First-principles data

According to ωB97X-D3(BJ), gaseous Co2(CO)8⁻ (doublet, rearranged, anion of: dicobalt octacarbonyl) has a Hirshfeld atomic charge of each Co of -0.10 e and a Hirshfeld Nα − Nβ for each Co atom of 0.62.
According to transition-state theory on rev-vdW-DF2//r²SCAN+rVV10, the reaction [C5H14NSi]* + CoCp(CO)2 → C5H5* + [C5H14NSi]Co(CO)2* (CoCp(CO)2 = dicarbonyl(cyclopentadienyl)cobalt) at a full inhibitor layer of (dimethylamino)trimethylsilane (bound by SiMe3(NMe2) → SiC5H14N* + ½ H2; 1.9 per nm²) on bare Ru(0001) surface (supercell area 1.57 nm², p_gas = 10 Pa) (remark: not checked against measurements; from a constrained structure, not a true saddle; with estimated vibrations) has a base-10 logarithm of the unimolecular rate constant from the adsorbed state in s⁻¹ at 250 °C of -11.7.
According to scalar-relativistic LDA, the C–Xe pair (neutral atoms, isolated) (lowest electronic state found, head-on collision, vs. center-of-mass energy) (remark: not checked against measurements) has a minimum approach distance at an energy of 1 eV of 1.772 angstrom, a minimum approach distance at an energy of 3 eV of 1.630 angstrom, a minimum approach distance at an energy of 10 eV of 1.414 angstrom, a minimum approach distance at an energy of 30 eV of 1.186 angstrom, a minimum approach distance at an energy of 100 eV of 0.912 angstrom and a minimum approach distance at an energy of 300 eV of 0.658 angstrom.
At the r²SCAN + Boltzmann transport level, Ca2Pd3Ge [R-3m, rhombohedral] (remark: this method missed its lab check) shows an a-axis phonon-limited resistivity at 373 K of 22.4 μΩ·cm, an electron-phonon resistivity at 373 K along [001] of 11.2 μΩ·cm and a directionally averaged electron-phonon resistivity at 373 K of 16.8 μΩ·cm.
At the r2SCAN level, an O atom (bonded to 3 In and 1 Ga at 1.92 to 2.28 Å) in non-crystalline In-Ga oxide of metal composition In:Ga = 1:1 (defect-free quenched configuration #1) (remark: such values missed their lab check; a learned potential made the glass) shows a ¹⁷O QCC (C_Q) of 4.00 MHz and a η (EFG) of 0.75.
According to r²SCAN with HSE06 band edges, zinc incorporated on the carbon sublattice (ZnC) in beta-SiC has a (+/2+) charge transition level above the VBM of 1.01 eV, a (+/2+) charge transition level below the CBM of 1.21 eV, a (0/+) charge transition level above the VBM of 1.88 eV and a (0/+) charge transition level below the CBM of 0.34 eV.
According to LDA, polar orthorhombic (space group No. 29) ZrO2 co-substituted with Gd (6.25% of cation sites) and Ce (3.12% of cation sites) plus compensating O-site vacancies (1.56% of O sites) (fully relaxed at zero stress, one Zr29Gd2CeO63 special quasirandom structure, uniform switching path that exchanges the polar and spacer layers) (remark: the same calculation in r2SCAN+rVV10 missed its lab check; real films switch at far lower fields) has an intrinsic coercive field from max. dE/dP along the path, forward switching of 7.8 MV/cm and a backward intrinsic coercive field (maximum-slope estimate from the switching path) of 5.9 MV/cm.
At the BEEF-vdW on rescaled rev-vdW-DF2 geometries level, a single F_Rh defect on a site 2.2 Å under the stepped (211) surface of Rh (remark: the same calculation in rev-vdW-DF2 missed its lab check on pure metals) shows a formation energy of substitutional F on the Rh site relative to HF(g) − 1/2 H2(g) and Rh(s) of 3.19 eV and a segregation energy relative to the equivalent site 4.5 Å below the surface (negative if this site is favored) of -0.30 eV.
At the ωB97X-D3(BJ) level, the protonolysis channel of the gas-phase NbF5 + CH3CH(CH3)OH reaction leading to Nb(CH3CH(CH3)O)F4 + HF shows a ΔS‡ (298 K, 1 bar, singlet path, vs. separated reactants) of -174.7 J/(mol K) and a ZPE(TS) − ΣZPE(isolated reactants) for the singlet path of -3.7 kJ mol⁻¹.
At the transition-state theory on r²SCAN+rVV10 level, the reaction Si-O + NH3 → Si-NH2 + H-O of one molecule with one Si-O bond in F-doped silicon oxide (SiOF) with 7 at.% F (amorphous Si36F8O68 model) (at one Si–O bond (1.61 Å) chosen for its low-lying transition state, where the attacked Si has 1 F and 3 O neighbors and the leaving O has 2 Si neighbors and a bond angle of 135°) (remark: not checked against measurements; the glass is a bond-switching model; other bonds change too; no tunnelling or back reaction) shows a base-10 logarithm of the per-bond reaction rate in s⁻¹ under equilibrium with the gas phase (p = 1 bar, T = 400 °C) of -0.5 and a base-10 logarithm of the per-bond reaction rate in s⁻¹ under equilibrium with the gas phase (p = 1 bar, T = 900 °C) of 1.7.
According to r²SCAN-D4//ωB97X-D3(BJ), the gas-phase reaction MoOCl4 + Si(OH)(CH3)(OSiH3)2 → MoO(OSi(CH3)(OSiH3)2)Cl3 + HCl (second reactant: a molecular model of a silanol beside a methyl; surface modeled: a low-k organosilicate) (remark: not checked against measurements) has an enthalpy of the singlet transition state relative to the separated reactants at 298 K of -8.4 kJ mol⁻¹.
At the r²SCAN + T-matrix and Boltzmann transport level, P on O's site in wurtzite ZnO [P63mc] (neutral, 1 unpaired electron, 1e20 defects/cm³, averaged over directions) (remark: this method missed its lab check; leaves out scattering by the defect's spin or reorientation; the change in the bonds probably reaches beyond the atoms calculated) shows a lattice thermal conductivity at 300 K with a boundary scattering length of 20 nm of 8.91 W/m·K, a lattice thermal conductivity at 300 K with a boundary scattering length of 100 nm of 15.1 W/m·K and a lattice thermal conductivity at 300 K with a boundary scattering length of 1000 nm of 21.6 W/m·K.
At the LDA level, charge-compensated Ca-doped tetragonal Hf0.5Zr0.5O2 (P42/nmc) with Ca on 3.12% of cation sites and vacancies on 1.56% of O sites (in-plane lattice fixed to the polar phase's (111) plane at -1% biaxial strain, most stable orientation of this phase, one Zr16Hf15CaO63 special quasirandom structure) (remark: not checked against measurements; the tetragonal cell is distorted, and is tetragonal only on average) shows a direction-averaged optical permittivity of 5.30.
At the r²SCAN+rVV10//rev-vdW-DF2 level, the reaction Ru(cyclo[C(CHCH3)CHCHCHCH])* → Ru* + cyclo[C(CHCH3)CHCHCHCH]* on Al-terminated RuAl(100) precovered with 7.4 Al per nm² (surface cell area 1.07 nm²) (remark: this method puts whole depositions too far uphill; an adsorbed state may be short-lived) shows a ΔrE for separately adsorbed species of 1.27 eV.
At the RPBE level, the manganese–vacancy pair moving on the cobalt sublattice in alpha-Co (path: the lowest for long-range travel) (remark: a rival form or path lies close; this method missed its lab check) shows an energy barrier to migration with the cell volume changed hydrostatically by -1.5% of 0.901 eV, an energy barrier to migration with the cell volume changed hydrostatically by +1.5% of 0.773 eV, a migration energy at -2% biaxial strain in the (001) plane of 0.881 eV, a migration energy at +2% biaxial strain in the (001) plane of 0.790 eV, an Em under [100] uniaxial stress at -1% strain (most favourable orientation) of 0.794 eV and an Em under [100] uniaxial stress at +1% strain (most favourable orientation) of 0.801 eV.
According to transition-state theory on HSE06-D3(BJ)//r²SCAN+rVV10, the ligand transfer F* + AlCl(CH3)2 → CH3* + AlFCl(CH3), which hands CH3 to the added Al atom (originally bonded to 5 F) on α-AlF3 (01-12) surface with one additional AlF3 unit on it (1.92 nm² surface cell) (remark: r2SCAN+rVV10 missed its lab check on barriers; a higher saddle may lie on the way; the barrier may be largely the molecule's release from another site; the products lie above the transition state) has a log10 of the unimolecular rate constant in s⁻¹ at 150 °C, adsorbed state to transition state of -9.6, a log10 of the unimolecular rate constant in s⁻¹ at 250 °C, adsorbed state to transition state of -5.2 and a log10 of the unimolecular rate constant in s⁻¹ at 350 °C, adsorbed state to transition state of -2.3.
At the ωB97M(2)//PBE0-D3(BJ) level, the gas-phase reaction AlH2(NHtBu) → AlH2(NH2) + Me2C=CH2 (remark: not checked against measurements) shows a single-step barrier height in enthalpy at 298 K of 315.6 kJ mol⁻¹.
At the binary-encounter-Bethe (BEB) theory on Hartree-Fock orbitals with an ωB97M-V threshold level, gaseous SnHBr (name: bromohydridotin) (remark: not checked against measurements) shows a peak total electron-impact ionisation cross-section of 9.13 Å² and an incident electron energy at maximum ionization cross section of 54 eV.
At the r²SCAN+rVV10//rev-vdW-DF2 level, CH2C(O)CHCHCHCH on Ir(211) (remark: the same calculation in rev-vdW-DF2 missed its lab check) shows a formation energy (gas-phase references: CH4, H2O, H2) of 4.63 eV.
According to r2SCAN, Ag on Cd's site at the coherent twin boundary on (111) in CdTe [F-43m] (a rotation twin, charge -1) (remark: not checked against measurements) has a dopant segregation energy at the site closest to the fault plane, taken from the side of the polar fault with the lower dopant energy, negative values meaning segregation is favored of 0.008 eV and a minimum segregation energy over sites near the planar fault, for the side of the polar fault on which the defect has the lower energy, negative if bound to the fault of 0.000 eV.
At the BEEF-vdW on rescaled rev-vdW-DF2 geometries level, As in place of one Ta atom 4.2 Å below the Si-terminated TaSi2(10-12) surface (remark: the same calculation in rev-vdW-DF2 missed its lab check on pure metals; metastable, as a structure with a displaced host atom lies lower) shows an E_subst for As replacing Ta, with μ(As) = E(AsH3, gas) − (3/2)E(H2, gas) and μ(Ta) = E(solid Ta) per atom of 3.71 eV.
At the r²SCAN+rVV10 level, one N2 molecule in a-SiO2 after densification (at the migration bottleneck of one glass model, inside a ring with 7 Si and 7 O members, centred 1.93 Å from the nearest atom before gas insertion, tightest contact 2.45 Å from guest N to host O) (remark: the glass is a bond-switching model) shows a distance covered in the barrier-crossing hop of 7.0 angstrom, a maximum net displacement of a glass atom in the jump over the barrier of 0.3 angstrom, an Em of that single hop from its higher-energy site (coarser settings) of 1.87 eV and a hopping barrier for that one jump from its deeper minimum, using coarser settings of 2.04 eV.
According to transition-state theory on r²SCAN+rVV10, the reaction [C5H7O2]* + Ru(cymene)(chd) → [C5H7O2]Ru(cymene)* + chd (Ru(cymene)(chd) = (1,3-cyclohexadiene)(p-cymene)ruthenium) at a full inhibitor layer of acetylacetone (enol) (bound by Hacac + NH2* → C5H7O2* + NH3; 3.4 per nm²), less one molecule per cell, on amorphous Si3N4 with 4.3 NH2 and 4.3 NH per nm² (1.16 nm² cell, gas at 10 Pa) (remark: not checked against measurements; from a constrained structure, not a true saddle; its edge-sharing tetrahedra may be unusually reactive; one patch of a glass that a learned potential made; the products lie above the transition state; the slab has a lower form; with estimated vibrations) has a lg of the reactive collision probability at the surface at 250 °C of -24.5.
At the PBE0-D3(BJ)//ωB97X-D3(BJ) level, the oxidative addition of HI to Ir(acac)(CO)2 to form IrH(acac)I(CO)2 in the gas phase (acac: acetylacetonate) (remark: the same calculation in ωB97M-V missed its lab check on activation energies) shows an enthalpy of the singlet transition state relative to the separated reactants at 298 K of 13.6 kJ mol⁻¹.
At the PBEsol on r²SCAN geometries level, aluminum diffusing by the vacancy mechanism in Nb4N3 [I4/mmm, tetragonal] (on the Nb sublattice, in a pair with one Nb vacancy) (remark: not checked against measurements) shows a binding energy of the solute–vacancy pair (positive values mean binding) of 0.15 eV.
At the B2GP-PLYP-D3(BJ)//ωB97X-D3(BJ) level, the gas-phase dissociation Ni(MeCp)H → Ni(MeCp) + H (remark: not checked against measurements) shows a BDE(0 K) of 2.25 eV.
According to LAK on r²SCAN geometries, an O atom (bonded to 3 In and 1 Zn; 2.91 Å from the defect) at interstitial H (charge +1; as a hydroxyl; nearest metals Zn at 2.4 Å, Zn at 2.5 Å, Ga at 2.6 Å, In at 2.7 Å and In at 2.8 Å) in amorphous In-Ga-Zn oxide (In:Ga:Zn = 4:2:3) (remark: such values missed their lab check; a learned potential made the glass; the sign means little, as η is near 1) has a ¹⁷O QCC (C_Q) of 0.91 MHz.
At the ωB97M-V//ωB97X-D3(BJ) level, gaseous OsF4⁺ (quartet, cation of: osmium tetrafluoride) (remark: a ground state's spin is unsure) shows an electronic energy of the doublet relative to the quartet of -0.08 eV.
According to r²SCAN+rVV10, the 180° domain wall on (100) in polar orthorhombic (Pca21) Hf0.5Zr0.5O2 (with the tetragonal pattern reversed and the polar layers in register, cations ordered in planes that alternate along a) has an avg. Zr bond length, mid-domain of 2.159 angstrom, an avg. Hf bond length, mid-domain of 2.144 angstrom, an average hafnium bond length at the domain wall of 2.144 angstrom, an average zirconium bond length at the domain wall of 2.184 angstrom, an average Zr bond length at the saddle point of domain-wall motion of 2.163 angstrom and an average Hf bond length at the saddle point of domain-wall motion of 2.143 angstrom.
According to r²SCAN-D4//ωB97X-D3(BJ), gaseous Ti(NH2)2 (name: diamidotitanium) (remark: not checked against measurements) has an IP_vert of 6.48 eV, an IP_ad of 6.36 eV, an EA_vert of 0.23 eV, an EA_ad of 0.27 eV and an anion vertical detachment energy of 0.29 eV.
At the PBE0-D3(BJ)//ωB97X-D3(BJ) level, the gas-phase dissociative ionization e⁻ + Zr(NH2)(NMe2)2 → Zr(NMe2)2⁺ + NH2 + 2 e⁻ (remark: not checked against measurements) shows a 0 K thermochemical threshold energy of 9.79 eV.
At the LAK on r²SCAN geometries level, a Ga atom (bonded to 4 O; 3.60 Å from the defect) at an O vacancy holding one H (charge +1; as H on metal; the missing O was bonded to 1 In and 3 Zn; nearest metals Zn at 1.7 Å, Zn at 1.9 Å, In at 2.2 Å, Zn at 2.5 Å and Ga at 3.6 Å) in amorphous indium gallium zinc oxide with an atomic ratio of In:Ga:Zn = 1:1:4 (remark: such values missed their lab check; a learned potential made the glass; the sign means little, as η is near 1) shows a NQCC C_Q for Ga-71 of 11.0 MHz.